DFT results

HSE06 ΔSCF on r2SCAN geometries run on amorphous InGaZnO4 of low density (5.53 g/cm³), In atom (with a share of the trapped electrons; neighbours O at 2.10, 2.17, 2.23 and 2.36 Å; nearest metal In at 2.80 Å; 4.63 Å from the defect) at interstitial H (charge -1; as a hydroxyl; nearest metals Ga at 2.4 Å, In at 2.6 Å, In at 2.8 Å, Ga at 2.8 Å and In at 2.8 Å) (remark: not checked against measurements; a learned potential made the glass; the structure isn't a minimum in HSE06; metals trap two of the electrons, and in HSE06 such forms are almost never as stable as charge +1; includes a lasting rearrangement of the glass; without the cell's charged background, about 0.2 eV higher per unit of positive charge) finished: core-level In 3d binding-energy shift (relative to its element's mean in the defect-free film) = -0.27 eV